Computed values

compound & space group & functional & electron DOS mass mde [m_e] & electron effective density of states (Nc) at 300 K [cm⁻³] & energy separation to the next conduction band [eV] & hole effective mass [m_e] & hole DOS mass mdh [m_e] & VB effective density of states at 300 K [cm⁻³] \\
\hline
Fr2PdF4 & P4/mmm, tetragonal & r2SCAN & 4.8 & 2.6e+20 & 2.96 & 3.1 & 10 & 8.4e+20 \\